First-principles data

Calculations on HfZrO4 (P-4m2) (-2% uniaxial strain along [001]) with GGA-PBEsol yield a strain energy of 4.831 meV per atom and a uniaxial normal stress (compression negative) of -6.893 GPa.
With PET-MAD-S 1.6 (machine-learned potential), we obtain for GaBPSb (No. 156) ((10-10) biaxial strain, ε = -1.6%) a strain energy of 6.525 meV per atom and a half-trace of the in-plane stress tensor (compression negative) of -3.564 GPa.